Calculated properties

| formula | symmetry | case | method | remark | result |
|---|---|---|---|---|---|
| Ag₂MgSiTe₄ | I4̄2m | antisite silicon on the magnesium sublattice, in the growth that favours it most | r²SCAN+rVV10 with HSE06 band edges | further charges may be stable | formation energy with the Fermi level at midgap 1.31 eV |
| BiGaIr₂S₆ | P2₁/m | silicon substitutional on gallium | DFT-HSE06 | - | (+/0) donor level above the valence band 1.60 eV; (+/0) donor level below the conduction band 0.05 eV |